Calculated properties

clean Ru(0001), ordered monolayer of the phosphonic acid C12H27O3P (R-PO(OH)2 → RPO3* + H2, R = dodecyl), 3.17 molecules per nm², 1 per cell by rev-vdW-DF2 (remark: not checked against measurements) => ΔE_rxn per molecule (vs uncoated surface + gas, negative if favourable) -2.75 eV, grafting energy per unit area from the vapour onto the ungrafted surface (negative = favourable) -8.7 eV/nm², bare-surface work function Φ_0 5.34 eV
adsorbate-free Cu2O(111), ordered monolayer of the phosphonic acid C11H25O3P (R-PO(OH)2 → RPO3H* + H*, R = undecyl, H* on a surface anion), 3.23 molecules per nm², 1 per cell by BEEF-vdW on rev-vdW-DF2 geometries (remark: not checked against measurements; a non-stoichiometric surface may be more stable; includes a rearrangement of the surface) => ΔE_rxn per molecule (vs uncoated surface + gas, negative if favourable) -2.71 eV
clean Cu(100), ordered monolayer of the phosphonic acid C12H27O3P (R-PO(OH)2 → RPO3H* + ½ H2, R = dodecyl), 3.94 molecules per nm², 1 per cell by optB88-vdW on rev-vdW-DF2 geometries (remark: not checked against measurements) => ΔE_rxn per molecule (vs uncoated surface + gas, negative if favourable) -3.08 eV
clean Co(0001), ordered monolayer of the amine C4H11N (R-NH2 → RNH2*, R = butyl), 3.81 molecules per nm², 1 per cell by BEEF-vdW on rev-vdW-DF2 geometries (remark: not checked against measurements) => ΔE_rxn per molecule (vs uncoated surface + gas, negative if favourable) -0.56 eV, bare-surface work function Φ_0 5.13 eV
bare Mo(110), ordered monolayer of the carboxylic acid C11H5F17O2 (R-COOH → RCOO* + ½ H2, R = 1H,1H,2H,2H-perfluorodecyl), 2.86 molecules per nm², 1 per cell by optB88-vdW on rev-vdW-DF2 geometries (remark: not checked against measurements; a carboxylate has bent over, and binds through its carbon too) => ΔE_rxn per molecule (vs uncoated surface + gas, negative if favourable) -3.40 eV
α-Al2O3 (surface orientation (0001), no adsorbates), ordered monolayer of the phosphonic acid C18H39O3P (R-PO(OH)2 → RPO3H* + H*, R = octadecyl, H* on a surface anion), 2.56 molecules per nm², 1 per cell by r2SCAN+rVV10 on rev-vdW-DF2 geometries (remark: not checked against measurements; protons moved, so the layer isn't quite the equation's product; includes a rearrangement of the surface) => ΔE_rxn per molecule (vs uncoated surface + gas, negative if favourable) -5.91 eV
bare W(110), ordered monolayer of the carboxylic acid C3H6O2 (R-COOH → RCOO* + ½ H2, R = ethyl), 4.72 molecules per nm², 1 per cell by optB88-vdW on rev-vdW-DF2 geometries (remark: not checked against measurements) => ΔE_rxn per molecule (vs uncoated surface + gas, negative if favourable) -2.46 eV
adsorbate-free GaN(10-10), ordered monolayer of the thiol C8H18S (R-SH → RS* + H*, R = octyl, H* on a surface anion), 2.43 molecules per nm², 2 per cell by r2SCAN+rVV10 on rev-vdW-DF2 geometries (remark: not checked against measurements) => ΔE_rxn per molecule (vs uncoated surface + gas, negative if favourable) -3.44 eV
anatase-type TiO2 with a clean exposed (101) plane, ordered monolayer of the thiol C4H10S (R-SH → RS* + H*, R = butyl, H* on a surface anion), 3.45 molecules per nm², 2 per cell by BEEF-vdW on rev-vdW-DF2 geometries (remark: not checked against measurements; protons moved, so the layer isn't quite the equation's product) => ΔE_rxn per molecule (vs uncoated surface + gas, negative if favourable) -0.64 eV
bare TiN(100), ordered monolayer of the carboxylic acid C11H5F17O2 (R-COOH → RCOO* + ½ H2, R = 1H,1H,2H,2H-perfluorodecyl), 3.74 molecules per nm², 2 per cell by optB88-vdW on rev-vdW-DF2 geometries (remark: not checked against measurements) => ΔE_rxn per molecule (vs uncoated surface + gas, negative if favourable) -3.50 eV
clean Ta(110), ordered monolayer of the carboxylic acid C5H10O2 (R-COOH → RCOO* + ½ H2, R = butyl), 5.21 molecules per nm², 2 per cell by r2SCAN+rVV10 on rev-vdW-DF2 geometries (remark: not checked against measurements; a carboxylate has bent over, and binds through its carbon too) => ΔE_rxn per molecule (vs uncoated surface + gas, negative if favourable) -3.37 eV
unmodified HfO2(001) in the monoclinic phase, ordered monolayer of the amine C10H6F17N (R-NH2 → RNH2*, R = 1H,1H,2H,2H-perfluorodecyl), 1.9 molecules per nm², 1 per cell by optB88-vdW on rev-vdW-DF2 geometries (remark: not checked against measurements) => ΔE_rxn per molecule (vs uncoated surface + gas, negative if favourable) -2.67 eV